Formula; Case; Theory; Remark; Result
neon–lanthanum neutral-atom pair in isolation; lowest electronic state found, relative to the separate atoms; scalar-relativistic CCSD(T); not checked against measurements; "interaction energy (2 Å apart) 2.059 eV; interaction energy (2.2 Å apart) 1.053 eV; interaction energy (2.4 Å apart) 0.540 eV; interaction energy (2.6 Å apart) 0.318 eV; interaction energy (2.8 Å apart) 0.214 eV; interaction energy (3 Å apart) 0.156 eV"
chromium–lead neutral-atom pair in isolation; lowest electronic state found, relative to the separate atoms; scalar-relativistic ωB97M-V; not checked against measurements; "interaction energy (0.3 Å apart) 10862.9 eV; interaction energy (0.35 Å apart) 7210.9 eV; interaction energy (0.4 Å apart) 4920.6 eV; interaction energy (0.45 Å apart) 3480.1 eV; interaction energy (0.5 Å apart) 2531.7 eV; interaction energy (0.6 Å apart) 1388.3 eV"
gallium–molybdenum neutral-atom pair in isolation; lowest electronic state found, relative to the separate atoms; scalar-relativistic ωB97M-V; not checked against measurements; "interaction energy (0.3 Å apart) 8275.5 eV; interaction energy (0.35 Å apart) 5574.6 eV; interaction energy (0.4 Å apart) 3855.7 eV; interaction energy (0.45 Å apart) 2760.5 eV; interaction energy (0.5 Å apart) 2038.3 eV; interaction energy (0.6 Å apart) 1081.2 eV"
strontium–hafnium neutral-atom pair in isolation; lowest electronic state found, relative to the separate atoms; scalar-relativistic LDA; "not checked against measurements; lacks spin-orbit coupling, which matters here"; "interaction energy (1.1 Å apart) 140.6 eV; interaction energy (1.2 Å apart) 92.25 eV; interaction energy (1.3 Å apart) 60.83 eV; interaction energy (1.4 Å apart) 40.25 eV; interaction energy (1.5 Å apart) 26.67 eV; interaction energy (1.6 Å apart) 17.64 eV"
an isolated pair of neutral Cu and Lu atoms; lowest electronic state found, relative to the separate atoms; scalar-relativistic ωB97M-V; not checked against measurements; "interaction energy (0.8 Å apart) 398.2 eV; interaction energy (0.9 Å apart) 232.2 eV; interaction energy (1 Å apart) 140.1 eV; interaction energy (1.1 Å apart) 86.02 eV; interaction energy (1.2 Å apart) 53.20 eV; interaction energy (1.3 Å apart) 33.05 eV"
an isolated pair of neutral Li and B atoms; lowest electronic state found, relative to the separate atoms; scalar-relativistic CCSD(T); not checked against measurements; "interaction energy (0.05 Å apart) 3294.9 eV; interaction energy (0.07 Å apart) 2137.0 eV; interaction energy (0.1 Å apart) 1314.6 eV; interaction energy (0.125 Å apart) 955.2 eV; interaction energy (0.15 Å apart) 727.7 eV; interaction energy (0.2 Å apart) 458.9 eV"
zirconium–osmium neutral-atom pair in isolation; lowest electronic state found, relative to the separate atoms; scalar-relativistic LDA; "not checked against measurements; lacks spin-orbit coupling, which matters here"; "interaction energy (1.1 Å apart) 128.3 eV; interaction energy (1.2 Å apart) 74.32 eV; interaction energy (1.3 Å apart) 40.95 eV; interaction energy (1.4 Å apart) 20.24 eV; interaction energy (1.5 Å apart) 7.483 eV; interaction energy (1.6 Å apart) -0.202 eV"
zinc–tellurium neutral-atom pair in isolation; lowest electronic state found, relative to the separate atoms; scalar-relativistic r²SCAN; not checked against measurements; "interaction energy (2.2 Å apart) -0.823 eV; interaction energy (2.4 Å apart) -0.927 eV"
an isolated pair of neutral Ga and Zr atoms; lowest electronic state found, relative to the separate atoms; scalar-relativistic Hartree-Fock; not checked against measurements; "interaction energy (2.2 Å apart) 0.451 eV; interaction energy (2.4 Å apart) -0.439 eV"
molybdenum–cesium neutral-atom pair in isolation; lowest electronic state found, relative to the separate atoms; scalar-relativistic MP2; not checked against measurements; "interaction energy (1.4 Å apart) 56.32 eV; interaction energy (1.5 Å apart) 37.72 eV; interaction energy (1.6 Å apart) 25.20 eV; interaction energy (1.8 Å apart) 10.97 eV; interaction energy (2.2 Å apart) 2.562 eV"
chlorine–strontium neutral-atom pair in isolation; lowest electronic state found, relative to the separate atoms; scalar-relativistic Hartree-Fock; not checked against measurements; "interaction energy (1.1 Å apart) 91.01 eV; interaction energy (1.2 Å apart) 63.01 eV; interaction energy (1.3 Å apart) 44.17 eV; interaction energy (1.4 Å apart) 31.13 eV; interaction energy (1.5 Å apart) 21.42 eV; interaction energy (1.6 Å apart) 14.20 eV"
boron–chlorine neutral-atom pair in isolation; lowest electronic state found, relative to the separate atoms; scalar-relativistic ωB97M-V; not checked against measurements; "interaction energy (0.07 Å apart) 10971.8 eV; interaction energy (0.1 Å apart) 6510.7 eV; interaction energy (0.125 Å apart) 4585.8 eV; interaction energy (0.15 Å apart) 3403.0 eV; interaction energy (0.2 Å apart) 2076.6 eV; interaction energy (0.25 Å apart) 1361.6 eV"
manganese–rubidium neutral-atom pair in isolation; lowest electronic state found, relative to the separate atoms; scalar-relativistic ωB97M-V; not checked against measurements; "interaction energy (1.2 Å apart) 50.74 eV; interaction energy (1.3 Å apart) 33.88 eV; interaction energy (1.4 Å apart) 22.95 eV; interaction energy (1.5 Å apart) 15.83 eV; interaction energy (1.6 Å apart) 11.21 eV; interaction energy (1.8 Å apart) 6.023 eV"
silicon–tin neutral-atom pair in isolation; lowest electronic state found, relative to the separate atoms; scalar-relativistic LDA; "not checked against measurements; the basis may hold a barely bound electron too tightly"; interaction energy (0.45 Å apart) 1762.1 eV
magnesium–argon neutral-atom pair in isolation; lowest electronic state found, relative to the separate atoms; scalar-relativistic ωB97M-V; not checked against measurements; "interaction energy (1.5 Å apart) 11.24 eV; interaction energy (1.6 Å apart) 7.861 eV; interaction energy (1.8 Å apart) 4.038 eV; interaction energy (2 Å apart) 2.247 eV; interaction energy (2.2 Å apart) 1.341 eV; interaction energy (2.4 Å apart) 0.831 eV"
vanadium–osmium neutral-atom pair in isolation; lowest electronic state found, relative to the separate atoms; scalar-relativistic r²SCAN; not checked against measurements; "interaction energy (0.3 Å apart) 9726.2 eV; interaction energy (0.35 Å apart) 6488.6 eV; interaction energy (0.4 Å apart) 4422.4 eV; interaction energy (0.45 Å apart) 3089.3 eV; interaction energy (0.5 Å apart) 2217.5 eV; interaction energy (0.6 Å apart) 1210.5 eV"